Simulation summary

hexagonal WS2 (2H, P63/mmc) with 12.5% Ta occupancy of the W site (2.3×10²¹ Ta atoms/cm³), bulk layered material, ordered neutral dopants, lattice constants fixed at pristine r2SCAN+rVV10 values, SOC neglected; HSE06 on r²SCAN+rVV10 geometries (remark: this method missed its lab check); optical effective mass of the undoped host at the same hole concentration in the rigid-band approximation: 0.779 mₑ; rigid-band unscreened plasma energy of the pristine host at equal hole density: 2.02 eV
P + Y system (two neutral atoms in free space), lowest-energy electronic solution found, vs. two non-interacting atoms; scalar-relativistic MP2 (remark: not checked against measurements; less sure, as one determinant describes the pair poorly); pair interaction energy at an interatomic distance of 1.4 Å: 20.81 eV
H-capped germanium (100)-(2×1) surface, one H on each atom of the dimers, reaction Ge-H* + PCl3 → Ge-Cl* + PHCl2, 1.28 nm² supercell, gas pressure 10 Pa; transition-state theory on rev-vdW-DF2//r²SCAN+rVV10 (remark: this method missed its lab check on sticking probabilities); log10 of the net rate per site in s⁻¹ at 150 °C, ignoring competing reactions: -8.4; log10 of the net rate per site in s⁻¹ at 250 °C, ignoring competing reactions: -6.6; log10 of the net rate per site in s⁻¹ at 350 °C, ignoring competing reactions: -5.4; log10 of the net rate per site in s⁻¹ at 450 °C, ignoring competing reactions: -4.6
decomposition of adsorbed CuO(hfac) to adsorbed CuO and adsorbed hfac on Cu(111), hfac: hexafluoroacetylacetonate; harmonic transition-state theory on rev-vdW-DF2 (remark: this method missed its lab check on barriers); log10 k_fwd (s⁻¹) at 200 °C: 3.1; log10 k_fwd (s⁻¹) at 300 °C: 4.8; log10 k_fwd (s⁻¹) at 400 °C: 6.0; log10 of the reverse rate constant in s⁻¹ at 300 °C, per site at unit coverages: 11.8
Al3Sc (Pm-3m), Mo on Al's site; RPBE on r²SCAN geometries (remark: not checked against measurements); solution energy of Mo relative to bulk Mo and bulk Al: 0.76 eV
amorphous In-Ga-Zn oxide (In:Ga:Zn = 2:1:2), O atom (bonded to 1 In, 1 Ga and 1 Zn; 3.34 Å from the defect) at interstitial H (charge -1; as a hydroxyl; nearest metals Ga at 2.3 Å, In at 2.4 Å, Zn at 2.7 Å, In at 2.7 Å and Zn at 2.8 Å); r²SCAN (remark: not checked against measurements; a learned potential made the glass; it may ionize in a larger cell; metals trap two of the electrons, and in HSE06 such forms are almost never as stable as charge +1; without the cell's charged background, about 0.2 eV higher per unit of positive charge; with the core hole its sign may differ); initial-state ΔBE(O 1s) vs. the O mean in the defect-free film: -0.41 eV; defect-induced initial-state shift in the O 1s binding energy of the same atom: 0.08 eV
the gas-phase dissociative ionization e⁻ + MoCl5(NMe3) → MoCl4(NMe3)⁺ + Cl + 2 e⁻; B2GP-PLYP-D3(BJ)//ωB97X-D3(BJ) (remark: not checked against measurements); thermochemical threshold Eth(0 K): 9.68 eV
Ti(11-24) surface (P63/mmc), non-reconstructed, misoriented from the (0001) plane; LDA on rescaled PBEsol geometries (remark: not checked against measurements); surface energy γ: 2.4 J/m^2; vs expt.: Ti (phase not stated): mean surface energy 1.7 J/m² (high temperature, printed temperature unit doubtful)
C at the Mo(110)/TiN(111) coincidence interface with Ti-terminated TiN, 0.98 nm² of interface per solute atom, surface cell ratio 14:13, relative rotation 0.8°, residual TiN strain 0.2% / -2.7%; RPBE (remark: not checked against measurements; an idealized interface, with no sites tried inside the TiN); segregation energy from interstitial solution in bulk molybdenum to the energetically most favourable site (negative if bound): -2.07 eV
H interstitial in amorphous In-Ga-Zn-O (In:Ga:Zn = 2:1:1), EF = E_CBM, μ = ½E(H2); HISS (remark: a learned potential made the glass; not checked against measurements; some of its traps are shallow in r2SCAN, and may ionise in a larger cell); formation energy standard deviation among defect sites, charge -1: 0.45 eV
reaction Ru(dmpd)2(g) + 3 CH3CH(CH3)OH(g) → Ru(s) + 3 CH3C(CH3)O(g) + 7 C2H4(g), dmpd: 2,4-dimethylpentadienyl; optB88-vdW//rev-vdW-DF2 (remark: this method missed its lab check, putting depositions too far uphill); reaction energy from total electronic energies: 4.33 eV; ΔG at 200 °C with each gas at 1 bar: -1.40 eV; ΔG at 300 °C with each gas at 1 bar: -2.46 eV; ΔG at 400 °C with each gas at 1 bar: -3.51 eV
Cr_ad on free-standing ML 2H-MoSe2; HSE06 (remark: not checked against measurements); binding energy of the free neutral atom to the sheet (positive if bound): 0.63 eV